DFT results

* Cu₅Pt₅Y₂ in Pmmm, #47, neutral Cu-on-Y antisite defect (18-fold site), simulation box of 24 atoms: HSE density of states within about 0.4 eV of the Fermi energy 0.298 states/eV per atom
* Se₃SiTl₂ in P-1, #2: HISS calculated largest energy gap near the Fermi level 2.415 eV, calculated energy gap between occupied and unoccupied states 2.415 eV [measured: Se3SiTl2 (phase not stated): band gap 2.1 eV]
* MnO₄Ti in P2/c, #13, neutral missing Mn atom, 24-atom supercell, referenced to the pure elements: LDA (remark: not the ground state; doubtful: it includes the strain energy of another functional's geometry) E_form 7.8 eV
* (0 1 0) CGeSi₂ surface in Cm, #8, 6.6 Å thick layer: HSE calculated bandgap energy 0.9 eV
* CaSe₂Zn in Cmmm, #65: r²SCAN direction-averaged hole mass mh (harmonic mean) 1.052 m_0
* Ag₂Mg₃Sr in P6/mmm, #191, neutral H interstitial defect, 36-atom supercell, referenced to the pure elements: GGA-PBEsol E_form -0.4 eV
* lithium niobite (LiNbO₂), Pt substitutional on Nb, sublattice concentration 1/8: AM05 (remark: doubtful: it includes the strain energy of another functional's geometry) substitutional energy 6.3 eV
* (0 0 1) NiPt surface in I4₁/amd, #141, 9.5 Å thick layer: LDA net magnetic moment μ 0.4 μB per atom
* (0 1 0) As₃B₂In₂P surface in Cm, #8, 7.5 Å thick layer: HSE12s conduction band minimum below the vacuum level 3.9 eV
* Mg₂Pt₃Si in R-3m, #166, neutral Pt-on-Mg antisite defect, 24-atom supercell, referenced to the pure elements: HSE (remark: doubtful: it includes the strain energy of another functional's geometry) E_form 1.3 eV
* Ca₂CdO₃ in Immm, #71: LDA (remark: doubtful: it includes the strain energy of another functional's geometry) E_form -2.7 eV per atom
* Br₃NaSn in Cmc2₁, #36, 2D form, 2 layers thick: HISS calculated minimum direct band gap 3.462 eV, direction-averaged hole mass mh (harmonic mean) 0.963 m_0
* (10-10) PtSn₆Sr₂ surface in P-3m1, #164, 11.6 Å thick layer: r²SCAN electron work function 3.2 eV
* (1 0 0) InSc₂Zr surface in I4/mmm, #139, 8.8 Å thick layer: vdW-DF-cx electron work function 3.5 eV
* Zr20AlSn11 in Amm2: r2SCAN+SOC density of states within about 0.4 eV of the Fermi energy 0.573 states/eV per atom
* (1 1 0) Al₄ScY₅ surface in P4/mmm, #123, 5.0 Å thick layer: WC electron work function 2.4 eV